Crystal, Symmetry, Theory, Shear modulus [GPa], Young's modulus [GPa]
CaPdO3, Cmcm, r2SCAN+rVV10, 85, 218